Computed values

| Compound | Space group | System | Functional | Calculated band gap [eV] |
|---|---|---|---|---|
| TiGeF6 | P213 | start: r²SCAN | GW (G0W0 from r2SCAN) | 7.39 |
| scandium titanium oxide Sc₂Ti₂O₇ | C2/m, No. 12 | - | DD-r2SCANH | 6.38 |